DFT results

Crystal; Functional; μ_tot [D]
gaseous Hf(NHSiH2NHSiH2(cyclo[CHCHCHCHCH]))CpCl2; ωB97X-D3(BJ); 4.78